Ga3Sn(BO3)4 [R32] was studied in DFT-r2SCAN, where its volume equals 9.6 Å³ per atom.
Within r2SCAN shifted to the HSE06 gap, Bi2MgHfO6 [R3] is found to have an onset of direct absorption at 1 per μm of 4.34 eV, a calculated onset above band gap of 0.07 eV, an onset of direct absorption at 10 per μm of 4.44 eV, a direct absorption at 589 nm of 0.00 per μm and an efficiency of an ideal solar cell 0.5 μm thick by direct absorption of 0.0 %.
CaIn [I4/mmm] was studied in DFT-r2SCAN, where its mean Bader charge (Ca) equals 1.30 e and its mean Bader charge (In) equals -1.30 e.
Bi3O3(PO4) [C2/m] was studied in DFT-r2SCAN, where its mean Bader basin volume (Bi) equals 18.5 Å³, its mean Bader basin volume (P) equals 2.8 Å³ and its mean Bader basin volume (O) equals 14.2 Å³.
NiPdTe6 [R-3] was studied in r2SCAN+rVV10, where its field gradient Vzz (Ni) equals -1.38 ×10²¹ V/m², its field gradient's asymmetry (Ni) equals 0.00, its quadrupole coupling size (Ni) equals 5.39 MHz, its highest NQR line (Ni) equals 2.70 MHz, its field gradient Vzz (Pd) equals -1.34 ×10²¹ V/m² and its field gradient's asymmetry (Pd) equals 0.00.
Ca3Mg4 [P63/m] was studied in DFT-r2SCAN, where its mean Bader basin volume (Ca) equals 19.2 Å³ and its mean Bader basin volume (Mg) equals 39.0 Å³.
Within DFT-r2SCAN, ScTi3Sb2 [I4mm] is found to have a mean Bader charge (Sc) of 1.43 e, a mean Bader charge (Ti) of 0.81 e and a mean Bader charge (Sb) of -1.92 e.
Within DFT-r2SCAN, LaPdCd2 [Cmcm] is found to have a formation energy of -0.64 eV per atom.
Within r2SCAN+U, Rb3Ba2UO6 [C2/m] is found to have a nearest neighbours (U–O) of 2.19 Å, a nearest neighbours (Ba–O) of 2.70 Å and a nearest neighbours (Rb–O) of 2.86 Å.
Within DFT-r2SCAN, Au4GeBi2 [P21/m] is found to have a states at Fermi level with spin-orbit coupling of 0.38 per eV per atom.
GdTiGe [I4/mmm] was studied in DFT-r2SCAN, where its nearest neighbours (Ti–Ge) equals 2.76 Å and its nearest neighbours (Gd–Ge) equals 3.01 Å.
Within DFT-r2SCAN, Co4In [I4/m] is found to have a states at the Fermi level of 0.71 per eV per atom.